Task: estimate the PBEsol result for V₂Ru (I4/mmm).
Answer: C13 155.9 GPa, C33 448.8 GPa, C44 105.5 GPa, polycrystalline Poisson's ratio ν (Hill average) 0.305, isotropic aggregate VP 6.872 km/s and polycrystalline transverse sound velocity 3.639 km/s